Simulation summary

When the monocation [YF2(H2O)6]⁺ in water solution (dodecahedral, singlet) is calculated with B3LYP-D4/C-PCM with no outer waters, the length of the Y–F bond is 2.126 Å, the shortest Y–Ow bond distance is 2.455 Å and the longest Y–OH2 bond length is 2.508 Å.